When the Si (111)/V3Pt interface is calculated with r2SCAN meta-GGA, the interfacial energy is 0.36 J/m².
We ran r2SCAN meta-GGA on Bi on AlP(001) and found that its interfacial energy is 0.99 J/m².
We ran r2SCAN meta-GGA on the In2AsP (001)/ZrTe3 interface and found that its interfacial energy is 0.31 J/m².
We ran r2SCAN meta-GGA on the GaN (0001)/PdAs2 interface and found that its interfacial energy is 1.90 J/m².
We ran r2SCAN meta-GGA on the Ge (100)/CuS2 interface and found that its interfacial energy is 0.11 J/m².
We ran r2SCAN meta-GGA on the AlN (10-10)/Zr2Ag interface and found that its interfacial energy is 1.43 J/m².
We ran r2SCAN meta-GGA on the AlGaN2 (000-1)/VSn2 interface and found that its interfacial energy is 1.64 J/m².
When the 3C-SiC (100)/Pd3Sn interface is calculated with r2SCAN meta-GGA, the interfacial energy is 1.24 J/m².